Computed values

A Ga atom (bonded to 4 O; 3.36 Å from the defect) at interstitial H (charge -1; as H on metal; nearest metals Ga at 1.5 Å, Ga at 2.5 Å, Ga at 2.6 Å, Zn at 3.2 Å and Ga at 3.4 Å) in low-density a-InGaZnO₄ (ρ = 5.53 g/cm³) was studied in LAK on r2SCAN geometries (remark: such values missed their lab check; a learned potential made the glass; usually not the lowest form at this charge; includes a lasting rearrangement of the glass), where its quadrupole coupling C_Q of ⁷¹Ga equals -21.7 MHz.